formula  space group  theory  ΔEf [eV atom⁻¹]
Li2In2GeSe6  Cc, No. 9  MS2  -0.73